Calculated properties

ordered K₂Na₂OI₀.₅Cl₁.₅ (space group Amm2) by PBE0 (remark: doubtful: it includes the strain energy of another functional's geometry) => energy relative to the composition-weighted average of K₂Na₂OI₂ and K₂Na₂OCl₂ in their I4/mmm forms 10.16 meV per atom